[PBEsol+DMFT] Co2B [I4/mcm]: highest long-lived on-site d-electron moment in the paramagnetic (PM) phase = 0.432 μ_B, max. instantaneous d moment = 1.483 μ_B
[PBEsol+DMFT] Al2FeVMn2Ti2 [P-4m2, tetragonal]: highest long-lived on-site d-electron moment in the paramagnetic (PM) phase = 2.212 μ_B, max. instantaneous d moment = 2.777 μ_B
[PBEsol+DMFT] NiSeS [P2_13, cubic], (001) surface plane, slab thickness = 11.3 Å: highest long-lived on-site d-electron moment in the paramagnetic (PM) phase = 0.526 μ_B, max. instantaneous d moment = 1.115 μ_B, effective mass enhancement = 1.763
[PBEsol+DMFT] Ag4Ti3 [I4/mmm, tetragonal]: highest long-lived on-site d-electron moment in the paramagnetic (PM) phase = 0.653 μ_B, max. instantaneous d moment = 1.791 μ_B, effective mass enhancement = 1.560
[PBEsol+DMFT] PtNiCoCr [Pmmm, orthorhombic]: highest long-lived on-site d-electron moment in the paramagnetic (PM) phase = 2.355 μ_B, max. instantaneous d moment = 2.996 μ_B
[PBEsol+DMFT] Cu7Cr [Fm-3m, cubic]: highest long-lived on-site d-electron moment in the paramagnetic (PM) phase = 4.067 μ_B, max. instantaneous d moment = 4.186 μ_B
[PBEsol+DMFT] CoTi [Pnma, orthorhombic]: highest long-lived on-site d-electron moment in the paramagnetic (PM) phase = 0.104 μ_B, max. instantaneous d moment = 1.626 μ_B, effective mass enhancement = 1.237
[PBEsol+DMFT] GaCoFeTi [F-43m, cubic]: highest long-lived on-site d-electron moment in the paramagnetic (PM) phase = 0.100 μ_B, max. instantaneous d moment = 1.665 μ_B, effective mass enhancement = 1.419
[PBEsol+DMFT] MnGa4 [R-3m]: highest long-lived on-site d-electron moment in the paramagnetic (PM) phase = 0.671 μ_B, max. instantaneous d moment = 1.991 μ_B
[PBEsol+DMFT] AuMn2S4 [Fd-3m, cubic], Cu substitutional on Au (CuAu), 1/4 substitution: highest long-lived on-site d-electron moment in the paramagnetic (PM) phase = 2.636 μ_B, max. instantaneous d moment = 2.980 μ_B
[PBEsol+DMFT] BaLaTi2O6 [P4/mmm], Sr substituting for Ba, 1 in 4: highest long-lived on-site d-electron moment in the paramagnetic (PM) phase = 0.175 μ_B, max. instantaneous d moment = 1.260 μ_B
[PBEsol+DMFT] MnAl [Pm-3m], Ta substituting for Al, 1 in 16: highest long-lived on-site d-electron moment in the paramagnetic (PM) phase = 2.608 μ_B, max. instantaneous d moment = 2.988 μ_B